| formula | space group | theory | wavenumber of the lowest-lying optical phonon at the Brillouin zone centre (negative if imaginary) [cm-1] |
|---|---|---|---|
| Al2AgCu5 | P4/mmm | PET-OMat-S (machine-learned potential) | 102.3 |